First-principles data

With r²SCAN+rVV10 shifted to the HSE06 gap, we obtain for CsAuI2 [C2/m] a direct absorption edge (α = 1 μm⁻¹) of 4.19 eV, a calculated onset energy in excess of the band gap E_g of 0.35 eV, a direct absorption edge (α = 10 μm⁻¹) of 4.43 eV, a direct absorption coefficient at 589 nm of 0.00 per μm and a η_max of an ideal 0.5 μm thick solar cell (direct transitions only) of 0.0 %. Calculations on Ba6Te3SeI2 [C2/m] with r²SCAN+rVV10 yield a g(E_F) of 0.35 per eV per atom. With r²SCAN+rVV10, we obtain for C17H17ClN2O3 [P-1] an average net Bader charge per C atom of 0.28 e, an average net Bader charge per H atom of 0.10 e, an average net Bader charge per O atom of -1.19 e, an average net Bader charge per N atom of -1.34 e and an average net Bader charge per Cl atom of -0.26 e. With DFT-r2SCAN, we obtain for A15 Mo3Al (remark: metallic, and in good metals electrons carry most of the heat) an electronic thermal conductivity from the Wiedemann–Franz law at 300 K of 34 W/m-K, a Pugh's ratio B/G of 1.82, a P-wave velocity V_P of 6.89 km/s, a S-wave velocity V_S of 3.88 km/s, a Debye sound velocity v_D of 4.32 km/s, a θ_Debye of 520 K and a minimum lattice contribution to the thermal conductivity of 1.3 W/m-K. Calculations on Ca6SnO8 [Fm-3m] with DFT-r2SCAN yield an electron density-of-states effective mass of 0.42 mₑ, an effective DOS N_c (T = 300 K) of 6.8e+18 cm⁻³, a gap to the next-higher conduction band of 1.17 eV, a hole effective mass m_p* of 2.8 mₑ, a density of states effective mass of holes of 5.9 mₑ and a N_V (300 K) of 3.6e+20 cm⁻³. With DFT-r2SCAN, we obtain for Ti4NiSi4 [Pnma] a volume per atom of 14.0 A^3/atom. Calculations on VPdPt [Cmcm] with DFT-r2SCAN yield a calculated E_gap of 0.00 eV. With DFT-r2SCAN, we obtain for Zn2Ga [Fd-3m] an electric field gradient V_zz at Zn of -3.53 ×10²¹ V/m², an asymmetry parameter of the electric field gradient at Zn of 0.00, a Zn NQCC (absolute value) of 10.4 MHz, a highest-frequency Zn NQR line of 3.13 MHz and an electric field gradient V_zz at Ga of 0.00 ×10²¹ V/m². Calculations on Ti4VO8 [P1] with r²SCAN+U yield a dE_g/dP of -19.5 meV/GPa, a calculated volumetric deformation potential of the energy gap of 2.02 eV, a calculated volume deformation potential of the minimum direct band gap of 2.17 eV, a logarithmic volume derivative of the magnetic moment of 0.57 and a bulk modulus under hydrostatic loading of 104 GPa. Calculations on La2PdSn2 [C2/m] with DFT-r2SCAN yield a total magnetic moment per atom of 0.04 Bohr magnetons per atom. With DFT-r2SCAN, we obtain for ErYCu2O2S2 [P4mm] a volume per atom of 14.9 A^3/atom. Calculations on RaCe2Te3 [P-3m1] with r²SCAN+rVV10 yield a calculated E_gap of 0.00 eV. With DFT-r2SCAN, we obtain for YMg2Zn4 [Immm] a g(E_F) of 0.45 per eV per atom. Calculations on Y8Cu [P-62m] with DFT-r2SCAN yield a g(E_F) of 0.51 per eV per atom. Calculations on BaSrZnS3 [Pnma] with r²SCAN+rVV10 yield an avg. Bader vol. (Ba) of 25.6 Å3, an avg. Bader vol. (Sr) of 19.2 Å3, an avg. Bader vol. (Zn) of 13.1 Å3 and an avg. Bader vol. (S) of 30.8 Å3. Calculations on CaCuBN [P4/nmm] with DFT-r2SCAN yield an average net Bader charge per Ca atom of 1.47 e, an average net Bader charge per Cu atom of -0.01 e, an average net Bader charge per B atom of 0.66 e and an average net Bader charge per N atom of -2.12 e.